Computed values

Formula, Symmetry, Case, Theory, Remark, Highest Γ-point phonon frequency [cm-1]
Hf₂RhCu₃, P4mm, 8 GPa, DFT (PBEsol), without LO-TO splitting, 223